DFT-r2SCAN run on NaSr₂Ta₃O₉ in P3̄m1, neutral Sr-on-Ta antisite (site 1 of 2), 45-atom cell finished: average nearest-neighbor outward relaxation at the defect site = 0.238 angstrom, maximum host-atom displacement = 0.466 angstrom
DFT-r2SCAN run on CaYPd8B2 in P-31m, neutral Pd vacancy (12-fold site), 36-atom cell finished: average nearest-neighbor outward relaxation at the defect site = 0.011 angstrom, maximum host-atom displacement = 0.068 angstrom
DFT-r2SCAN run on ordered Rb₀.₅Li₀.₅AgBr₂ in I222, neutral Ag-on-Rb antisite, 32-atom cell finished: average nearest-neighbor outward relaxation at the defect site = -0.197 angstrom, maximum host-atom displacement = 0.524 angstrom
DFT-r2SCAN run on RhAl₆Ge₂ in P31m, neutral Al monovacancy (11-fold site), 54-atom cell finished: average nearest-neighbor outward relaxation at the defect site = -0.018 angstrom, maximum host-atom displacement = 0.270 angstrom